- Cu11Pd2Zn7(021) surface [Pmmm]: r²SCAN WF 4.8 eV
- SrPt2Al [R-3m], (10-17) surface: PBEsol WF 3.3 eV
- CsSb2Zn2(103) surface [I4/mmm]: r²SCAN WF 4.0 eV
- ErHg(111) surface [Pm-3m]: r²SCAN WF 3.5 eV
- Zr3Ag [Pm-3m], (110) surface: r²SCAN+rVV10 WF 3.8 eV
- NbH [R-3m], (01-15) surface: r²SCAN+D4 WF 4.0 eV
- kotulskite (PdTe) [P63/mmc], (10-10)-oriented surface: r²SCAN WF 4.9 eV
- ErWB4 [P6/mmm], (10-12) surface: r²SCAN WF 3.9 eV
- Pb2Pd3Sb(10-10) surface [P63/mmc]: r²SCAN WF 4.2 eV
- MoSi2-type Al2Os(001) surface: r²SCAN WF 3.1 eV
- NaO2Ru(001) surface [C2/m]: r²SCAN WF 2.4 eV
- HfSiTe [P4/nmm], (001) surface: r²SCAN WF 4.8 eV